W2N3 [P63/mmc], F substituting for N (6-fold site), 4.17% F | HSE03 | electronic DOS in a window of about ±0.4 eV centered on the Fermi energy: 0.265 states/eV per atom
In$_{5}$AsSb$_{4}$(010) surface [Cm, #8], 6.8 Å film | HSE06 hybrid DFT | computed band gap: 0.79 eV
Mo3Zn2N [P4132], P substituting for N, 1 in 4 | DFT (PBEsol) | substitutional energy: 1.57 eV
Ta9MoNb2C6 [Cm], close pair | HISS | electronic DOS in a window of about ±0.4 eV centered on the Fermi energy: 0.254 states/eV per atom
PbClI [P3m1, #156], nanosheet, 2 layers | GLLB-SC | computed minimum vertical band gap: 4.920 eV
ScTiCo$_{2}$ [P4/mmm, #123] | DFT (PBEsol) | bulk modulus B: 125 GPa
Al$_{2}$Se$_{5}$ [C2/m, #12], nanosheet, 2 layers | HSE06+D3 | E$_{vac}$ − E$_{CBM}$: 3.65 eV
In$_{2}$Al$_{2}$Se$_{3}$Te [Pm, #6] | rev-vdW-DF2 | average volume per atom: 28.8 Å³ per atom
Ge$_{6}$Si$_{5}$C$_{3}$ [Cm, #8], neutral Ge self-interstitial, 28-atom cell | r2SCAN meta-GGA | maximum host-atom displacement: 1.157 Å
Co2CuAg3Al4 [Amm2] | EAM (force field) | θ$_{D}$^el: 326.0 K
Ti$_{3}$Ir$_{2}$Ge$_{3}$(10-10) surface [P-62m, #189], 12.2 Å film | HSE06 hybrid DFT | electronic DOS in a window of about ±0.2 eV centered on the Fermi energy: 0.613 states/eV per atom
CdIn2SeTe3 [P1], neutral In vacancy (site 1 of 2), 35-atom cell, from the pure elements | HSE06 hybrid DFT (remark: doubtful: it includes the strain energy of another functional's geometry) | energy of formation: 3.60 eV
InSbSTe$_{2}$ [P1, #1], neutral Te-site vacancy (site 2 of 4), 30-atom cell, from the pure elements | DFT-LDA (remark: doubtful: it includes the strain energy of another functional's geometry) | energy of formation: 1.19 eV
beta′-TiNi$_{2}$Al | DFT (PBEsol) | E$_{f}$: -0.64 eV per atom
CrNiN$_{2}$ [I-42d, #122] | HSE06 hybrid DFT (remark: doubtful) | magnetic moment per atom: 0.00 μ_B/atom
Cr$_{5}$Al(101) surface [P4/mmm, #123], 5.5 Å film | r2SCAN meta-GGA (remark: doubtful) | magnetic moment per atom: 0.68 μ_B/atom
CaPdCuGa [R3m], (11-20) surface, 12.8 Å film | r2SCAN+SOC | electronic DOS in a window of about ±0.2 eV centered on the Fermi energy: 0.499 states/eV per atom
Fe$_{5}$GaAl$_{4}$(110) surface [P4/mmm, #123], 8.1 Å film | DFT (PBEsol) | surface formation energy: 2.11 J/m²
Ir$_{2}$Ni, film with its surfaces parallel to the (001) planes, about 12 Å thick ({110} on the underlying cubic axes), with Pd for the outermost Ir | HSE06 hybrid DFT | workfunction: 4.01 eV
SrAgBiSe$_{3}$(010) surface [P2$_{1}$/m, #11], 10.4 Å film | DFT-LDA | E$_{vac}$ − E$_{CBM}$: 4.22 eV
manganese monogermanide (MnGe) [P6/mmm, #191], (10-10)-oriented surface, 11.6 Å film | DFT (PBEsol) | workfunction: 4.47 eV
dinickel silicide (Ni$_{2}$Si) [P-62m, #189] | r2SCAN meta-GGA | E$_{f}$: -0.53 eV per atom; vs expt.: Ni2Si (Pnma): formation enthalpy = -140.7 kJ/mol (298 K)
Hf2TaSe4Te2 [C2/m], sheet, 1 layer | HSE06+D3(BJ) | computed band gap: 0.00 eV
orthorhombic CrF8Mn2Sr(100) surface [Cmmm, orthorhombic], 10.5 Å film | r2SCAN+rVV10 (remark: not the ground state) | E$_{vac}$ − E$_{CBM}$: 3.06 eV